Computed values

WSe2, 6 layers, stacking AbA BcB AbA BcB CaC AbA, sites lettered from the bottom, anions in capitals by rev-vdW-DF2 (remark: not checked against measurements) -> average electrostatic potential at the atoms of layer 2 relative to those of layer 1 (layers numbered from the bottom) -41.0 mV, average electrostatic potential at the atoms of layer 3 relative to those of layer 2 (layers numbered from the bottom) 50.5 mV, average electrostatic potential at the atoms of layer 4 relative to those of layer 3 (layers numbered from the bottom) -52.1 mV, average electrostatic potential at the atoms of layer 5 relative to those of layer 4 (layers numbered from the bottom) -53.6 mV, average electrostatic potential at the atoms of layer 6 relative to those of layer 5 (layers numbered from the bottom) -62.2 mV
a 4-layer stack of GaSe in AbbA CaaC AccA CaaC stacking, sites lettered from the bottom, anions in capitals by rev-vdW-DF2 (remark: not checked against measurements) -> average electrostatic potential at the atoms of layer 2 relative to those of layer 1 (layers numbered from the bottom) 37.4 mV, average electrostatic potential at the atoms of layer 3 relative to those of layer 2 (layers numbered from the bottom) -1.8 mV, average electrostatic potential at the atoms of layer 4 relative to those of layer 3 (layers numbered from the bottom) -11.9 mV
6-layer MoS2 stack with AbA CaC AbA BcB CaC AbA stacking, sites lettered from the bottom, anions in capitals by r²SCAN+rVV10 (remark: not checked against measurements) -> average electrostatic potential at the atoms of layer 2 relative to those of layer 1 (layers numbered from the bottom) 61.4 mV, interlayer electron transfer from layer 1 up to layer 2 -1.80 ×10¹² cm⁻², average electrostatic potential at the atoms of layer 3 relative to those of layer 2 (layers numbered from the bottom) -55.0 mV, interlayer electron transfer from layer 2 up to layer 3 1.78 ×10¹² cm⁻², average electrostatic potential at the atoms of layer 4 relative to those of layer 3 (layers numbered from the bottom) -56.5 mV, interlayer electron transfer from layer 3 up to layer 4 1.77 ×10¹² cm⁻²
6-layer stack of BN in Ab Ca Ab Bc Ab Bc stacking, sites lettered from the bottom, anions in capitals by rev-vdW-DF2 (remark: not checked against measurements) -> average electrostatic potential at the atoms of layer 2 relative to those of layer 1 (layers numbered from the bottom) -103.0 mV, average electrostatic potential at the atoms of layer 3 relative to those of layer 2 (layers numbered from the bottom) 138.1 mV, average electrostatic potential at the atoms of layer 4 relative to those of layer 3 (layers numbered from the bottom) 136.0 mV, average electrostatic potential at the atoms of layer 5 relative to those of layer 4 (layers numbered from the bottom) -132.1 mV, average electrostatic potential at the atoms of layer 6 relative to those of layer 5 (layers numbered from the bottom) 102.9 mV